First-principles data

Task: estimate the HSE06+D3 result for 1T-PtS2 (+1% (10-10) biaxial strain).
Answer: lattice constant c 5.172 Å, density 7.648 g/cm³, mean distance to the nearest neighbour 2.369 Å, shortest distance from S to its first shell of neighbours 2.369 Å, longest distance from S to its first shell of neighbours 2.376 Å and strain normal to the (10-10) plane -0.409 %
In experiments on unstrained PtS2 (CdI2 type (C6), P-3m1), a = 3.54, c = 5.02 Å. In experiments on unstrained PtS2 (P-3m1), the density is 7.66 g/cm³ (298 K).

Task: estimate the vdW-DF-C09 result for CoAgCu3 in R3m, rhombohedral (biaxially strained by -3% in the (0001) plane, cell otherwise fixed).
Answer: magnetic moment 0.29 μB per atom